DFT results

At the ωB97X-D3(BJ) level, gaseous BHMe2⁺ (doublet, cation of: dimethylborane) shows a zero-point energy correction of 2.193 eV. According to DFT (r2SCAN), the (100) surface plane of rhodium (space group #225) (bulk cleaved between atomic layers separated by 1.90 Å, 17.1 Å slab, 1×1 in-plane cell, outermost Rh after relaxation) has an outward displacement from the ideal bulk position of -0.07 Å, an in-plane displacement from the bulk position of 0.00 Å, a net Bader charge of -0.05 e and a minimum Rh-Rh distance of 2.627 Å. According to DFT (r2SCAN), an O atom (bonded to 3 In and 1 Zn; 3.04 Å from the defect) at an O vacancy (charge 0; the missing O was bonded to 2 In and 1 Zn; nearest metals In at 1.7 Å, Zn at 1.8 Å, In at 1.9 Å, In at 3.3 Å and Zn at 3.3 Å) in a-In–Ga–Zn–O with cation ratio In:Ga:Zn = 3:1:1 (remark: not checked against measurements; a learned potential made the glass; it may ionize in a larger cell; includes a lasting rearrangement of the glass; with the core hole its sign may differ) has a ΔEB(O 1s, initial state) with respect to the pristine-film O average of 0.31 eV and an initial-state contribution to the O 1s binding energy shift, referenced to the same atom with no defect present of 0.18 eV. According to DFT (r2SCAN), LiBi (space group P4/mmm) has a length of lattice vector a of 3.330 Å and a c lattice constant of 4.310 Å. Measurements on it find a = 4.75 Å (L1_0, face-centred tetragonal cell). According to r2SCAN+rVV10, polar orthorhombic ZrO₂ (space group Pca2₁) ((001) growth plane, +2% biaxial strain) has a density ρ of 5.869 g/cm³ and an effective polar phonon frequency of 286 1/cm. At the transition-state theory on optB88-vdW//r2SCAN+rVV10 level, the reaction [C2H3O2]* + HfCp(OMe)3 → OMe* + [C2H3O2]Hf(C5H5)(OMe)2* (HfCp(OMe)3 = (cyclopentadienyl)trimethoxohafnium) at a full inhibitor layer of acetic acid (bound by AcOH → C2H3O2* + ½ H2; 7.6 per nm²), less one molecule per cell, on Ru (0001), bare (cell footprint 1.57 nm², gas pressure set to 10 Pa) (remark: not checked against measurements; from a constrained structure, not a true saddle; the product can fall back, so it assumes a further step that takes 1 s; with estimated vibrations) shows a log10 of the net rate per site in s⁻¹ at 150 °C, ignoring competing reactions of -16.4, a log10 of the net rate per site in s⁻¹ at 250 °C, ignoring competing reactions of -17.1 and a log10 of the net rate per site in s⁻¹ at 350 °C, ignoring competing reactions of -17.4. According to BEEF-vdW on rescaled rev-vdW-DF2 geometries, Mn in place of one Cu atom 4.1 Å below the Cu(111) surface (remark: the same calculation in rev-vdW-DF2 missed its lab check on pure metals) has a substitutional formation energy referenced to a free Mn atom and solid Cu of -2.98 eV. According to ωB97X-D3(BJ), the ligand redistribution Ti(CH₃)Cl₃(g) + Al(CH₃)₃(g) → Ti(CH₃)₂Cl₂(g) + Al(CH₃)₂Cl(g) has an interatomic distance R(Ti-C) of the newly created bond in the first product of 2.03 Å, a MBO(Ti–C) for the new bond in the first product of 1.16, a Hirshfeld charge q(Ti) in the first product of 0.48 e, an Al–Cl internuclear separation for the new bond in the second-listed product of 2.11 Å, an Al–Cl Mayer bond order in the second product (new bond) of 1.14 and a Hirshfeld charge of the aluminum atom in the second product of 0.58 e. At the RPBE ΔSCF on r2SCAN+rVV10 geometries level, a surface Ti atom (bonded to 8 Si, and to S of the adsorbate; level with the adsorbate-free surface's top heavy atom) beside intact adsorbed EtSH on clean C54 TiSi₂(001) surface (adsorption density 0.64 nm⁻²) (remark: its lab check passed, but had no case like this; the thin slab distorts; the surface is metastable, as it has a lower form) shows a titanium 2p3/2 core-electron binding energy shift (ΔCEBE) from the same level in the substrate of 0.47 eV. At the optB88-vdW//rev-vdW-DF2 level, the reaction CH2C* → CH2* + C* on Ni/Si-terminated NiSi(010) (axes b < a < c) (remark: not checked against measurements) shows a ΔE_rxn (species adsorbed separately) of 0.28 eV. At the RPBE on r2SCAN geometries level, a substitutional Co impurity at the N site (Co_N) in ditantalum nitride (space group #162) (energetically preferred site among the inequivalent ones) (remark: not checked against measurements) shows a defect formation energy of dissolved Co, chemical potentials set by bulk Co and N₂ of 4.93 eV. According to hybrid DFT (HSE06), a two-Si-backed N dangling-bond trap near Si₃N₄ on polar-face Al₀.₂₅Ga₀.₇₅N (3.4 Å inside the a-Si₃N₄ layer, measured from interface 2 with the N-face (0001̄) of Al₀.₂₅Ga₀.₇₅N) (remark: one site in one model; the defect moves or rebonds away from this site) has a total spin magnetic moment (q = +1) of 0.00 μB, a shortest bond distance from the N atom, to a neighboring N, charge state +1 of 1.527 Å and a q_IAO(N), charge state +1 of -0.70 e. According to B2GP-PLYP-D3(BJ)//ωB97X-D3(BJ), the gas-phase dissociative electron attachment e⁻ + GaCl2(OiPr) → GaCl2 + OiPr⁻ (remark: not checked against measurements) has a thermochemical threshold at 0 K of 2.06 eV. At the ωB97M-V/SMD//B3LYP-D4 level, the first transition structure in the reaction where the HF₂⁻ anion cleaves the Si–N bond of Si(NHSiH₃)₃–NH₂ (a molecular model of silicon nitride) in water (3 further explicit waters, etchant at 1 mol/L, associative path; at this point: Si-F forms) shows a Wiberg bond index of the Si–N bond to the leaving group of 0.56, a q_IAO(central Si) of 1.75 e, an IAO charge q(N) of the leaving atom of -0.79 e and a Wiberg index of the developing Si···F bond of 0.13. At the optB88-vdW//rev-vdW-DF2 level, the (210) surface plane of nickel disilicide (space group #225) (outer planes as cut: Si2/Ni/Si2/Ni at depths of 0.0/0.6/1.2/1.8 Å) (remark: not checked against measurements; in this method the crystal is unstable against its neighbouring phases) shows a surface energy per unit area (at mid-range chemical potentials) of 1.24 J/m². At the r2SCAN with HSE06 band edges level, a substitutional Ca impurity at the Ga site (Ca_Ga) in gallium arsenide (remark: a lower state may be missing; this method missed its lab check) shows a lowest stable charge state of -1 e. According to HSE06 on r2SCAN geometries, an O atom (bonded to 3 In at 2.08 to 2.11 Å) in amorphous oxide of In and Ga in the atomic ratio 2:1 (quenched structure 2, no defects) (remark: such values missed their lab check; a learned potential made the glass) has a ¹⁷O NMR quadrupolar coupling parameter C_Q of 4.45 MHz. According to RPBE//r2SCAN+rVV10, the reaction OH(surface) + HBr(g) → Br(surface) + H2O(g) on rearranged OH-bearing amorphous InGaZnO₄ slab with 5.2 Br atoms per nm² in place of OH (1.16 nm² surface cell) (remark: not checked against measurements; a rebuilt layer, which a real surface needn't reach; one patch of a glass that a learned potential made) has a ΔEr averaged over coverage from 0 to this value of -0.53 eV and an average reaction energy from 3.4 per nm² to this coverage of -0.09 eV. According to B3LYP-D4/C-PCM with no outer waters, [Pb(HPO₄)(H₂O)₃](aq) (distorted pyramidal, with the ion at the apex, singlet, ligand bound by 1 phosphoryl O, protonated at phosphoryl O; ligand, in any protonation state: phosphate) has a bond length from Pb to the ligand's phosphoryl O of 2.314 Å, a shortest lead–water bond length of 2.535 Å and a maximum Pb–O distance to coordinated water of 2.650 Å. According to ωB97X-D3(BJ), gaseous Co(NH2)(chd) (name: amido(1,3-cyclohexadiene)cobalt) (remark: a ground state's spin is unsure) has a Hirshfeld charge q(Co) of 0.24 e, an amido ligand charge (Hirshfeld) of -0.26 e, a Hirshfeld charge on the 1,3-cyclohexadiene ligand of 0.03 e, a Hirshfeld spin population on the Co atom of 2.06, a Hirshfeld ρ_spin(NH2) of 0.10 and a Hirshfeld spin population on the 1,3-cyclohexadiene ligand of -0.16. At the PBEsol (partly with r2SCAN force constants) + T-matrix and Boltzmann transport level, a substitutional O impurity at the As site (O_As) in aluminum arsenide (charge state +1, off-center O, free-carrier scattering neglected) (remark: the same calculation in r2SCAN missed its lab check on dopants that give free carriers; the defect's scattering is probably a little low) shows a defect concentration at which κ_latt(300 K) is 10% below its defect-free value of 3.9e+18 per cm³ and a defect concentration at which κ_latt(300 K) is 50% below its defect-free value of 4.9e+19 per cm³. According to DFT (r2SCAN), interstitial Ir in β-Si3N4 (space group P63/m) (net spin 1 μB at charge 0 and 0 μB at charge -1) (remark: such values missed their lab check) has a structural relaxation energy of the q = 0 state from the atomic positions of the q = -1 state of 1.43 eV, a Huang–Rhys factor in charge state 0, starting from the geometry of charge state -1 of 66, an effective phonon energy ħΩ in charge state 0, along the 0/-1 configuration coordinate of 19 meV, a structural relaxation energy of the q = -1 state from the atomic positions of the q = 0 state of 1.38 eV, a Huang–Rhys factor in charge state -1, starting from the geometry of charge state 0 of 55 and an effective phonon energy ħΩ in charge state -1, along the 0/-1 configuration coordinate of 22 meV. According to transition-state theory on rev-vdW-DF2//r2SCAN+rVV10 (no better than guessing on published processes), the initial uptake of SiH4 with no inhibitor on clean silicon (100) with p(2×2) buckled dimers versus amorphous SiO₂ with OH groups at a density of 4.1 nm⁻² (precursor partial pressure 10 Pa) (remark: this method missed its lab check on sticking probabilities; first steps on ideal surfaces, not a film's selectivity; one patch of a glass that a learned potential made; the slab has a lower form; this approach missed its lab check on selectivity) has a log10 of the uptake-rate selectivity for bare Si over SiO₂ at 400 °C of 9.0 and a log10 of the uptake-rate selectivity for bare Si over SiO₂ at 500 °C of 7.6. According to HSE06-D3(BJ)//r2SCAN+rVV10, the etch step (*O)3SiH + HF(g) + NH3(g) → (*O)3SiF + H2(g) + NH3(g) (HF replacing H, with NH3 as the proton's relay) on α-cristobalite SiO2(101) with 4.9 Si-H per nm² (1.63 nm² surface cell) (remark: not checked against measurements) has an energy of co-adsorption of both molecules prior to reaction (exothermic negative) of -0.90 eV, a net energy change from isolated reactants to isolated products of -1.32 eV, a reaction energy from separated reactants to adsorbed products of -1.61 eV and a total desorption energy of the two gaseous products of 0.28 eV. According to PBE0-D3(BJ), the gas-phase reaction Ru(CO)4(CNMe) → Ru(CO)3(CNMe) + CO (CNMe: methyl isocyanide) has a length of the Ru-C bond to the dissociating ligand before dissociation of 1.934 Å, a total Mayer-Wiberg bond order to the leaving ligand of 0.80, a reciprocal of the compliance constant of the bond that breaks of 241 N/m, a net Bader charge on the leaving group in the reactant of -0.21 e and a De (frozen fragment geometries) of 189 kJ/mol. According to LAK on r2SCAN geometries, an O atom (neighbours Ga at 1.81 Å (which has 3 O), Ga at 1.96 Å (5 O), In at 2.19 Å (5 O); 3.11 Å from the defect) at an O vacancy (charge +1; the missing O was bonded to 1 In and 2 Ga; nearest metals Ga at 1.8 Å, Ga at 1.9 Å, In at 2.3 Å, In at 3.5 Å and Ga at 3.6 Å) in amorphous oxide of In and Ga in the atomic ratio 1:1 (remark: a learned potential made the glass; this form is never the stable one in HSE06) has a l = 0 component of the spin population in the atom's PAW augmentation sphere of 0.004 electrons and a p-orbital spin population in the atom's PAW sphere of 0.050 electrons. According to hybrid DFT (HSE06), SH on Se's site in free-standing monolayer InSe (remark: a shallow level, mostly set by the cell's size; depends on the cell's size; one charge is never the lowest in HSE06 (negative U); such values missed their lab check) has a (1+/0) thermodynamic transition level above the valence band edge of 1.88 eV, a (1+/0) thermodynamic transition level below the conduction band edge of 0.38 eV and a Fermi-level position of the +1/0 charge-state transition, with the vacuum level as zero of -4.55 eV. At the ωB97M-V/SMD//B3LYP-D4 level, the aqueous-phase reaction of OH⁻ with Si(SiH₃)₂(OH)-SiH₃ (Si cluster model) that breaks the Si-Si bond (3 additional explicit water molecules, 1 M etchant, associative mechanism) (remark: this method missed its lab check) shows a ΔE‡_elec(gas) contribution to ΔG‡ (25 °C) of 71.1 kJ/mol, an implicit solvation term in ΔG‡ (25 °C) of -20.8 kJ/mol, a zero-point energy contribution to the Gibbs free energy of activation at 25 °C of -9.0 kJ/mol, a finite-temperature enthalpy correction to the Gibbs free energy barrier (without ZPVE) at 25 °C of -4.6 kJ/mol and a contribution of the entropy of activation to ΔG‡ at 25 °C (−TΔS‡) of 12.2 kJ/mol. At the scalar-relativistic MP2 level, a neutral B atom interacting with a neutral Cu atom in vacuum (lowest-energy electronic solution found, vs. two non-interacting atoms) (remark: not checked against measurements) shows a potential energy of interaction with the atoms 0.35 Å apart of 818.1 eV, a potential energy of interaction with the atoms 0.4 Å apart of 588.6 eV, a potential energy of interaction with the atoms 0.45 Å apart of 431.2 eV, a potential energy of interaction with the atoms 0.5 Å apart of 316.7 eV, a potential energy of interaction with the atoms 0.6 Å apart of 170.9 eV and a potential energy of interaction with the atoms 0.7 Å apart of 93.55 eV. According to HSE06 on r2SCAN geometries, an H atom (neighbours In at 1.80 Å (which has 5 O), In at 2.25 Å (5 O); nearest O at 2.46 and 2.77 Å) at an O vacancy holding two H (charge +2; as one H on metal and a hydroxyl; the missing O was bonded to 3 In; nearest metals In at 2.1 Å, In at 2.5 Å, Zn at 2.8 Å, In at 2.9 Å and Zn at 3.4 Å) in amorphous In-Ga-Zn oxide (In:Ga:Zn = 4:2:3) (remark: such values missed their lab check, which had only other elements; a learned potential made the glass) has a ²H quadrupole coupling constant C_Q of 0.055 MHz and an asymmetry parameter of the nuclear quadrupole interaction of 0.11. At the optB88-vdW//rev-vdW-DF2 level, the reaction Ir(EtCp)(chd)* → Ir(chd)* + (EtCp)* on Ir(211) (chd: 1,3-cyclohexadiene) (remark: the same calculation in rev-vdW-DF2 missed its lab check) shows a transition-state energy relative to the adsorbed reactant of 0.11 eV and a transition-state energy relative to the gas-phase reactant of -4.73 eV. At the LAK on r2SCAN geometries level, Al-doped 3C-SiC (F-43m) with 3.7% of the Si sites substituted (1.8×10²¹ cm⁻³) (non-SOC calculation, ordered array of neutral impurities, host at its undoped r2SCAN lattice constants) (remark: the same calculation in HSE06 missed its lab check) shows a Drude effective mass for an equal density of holes in the rigid bands of the undoped host of 0.715 m_e and an unscreened plasma frequency ħω_p (rigid-band model of the undoped host, same hole density) of 1.86 eV.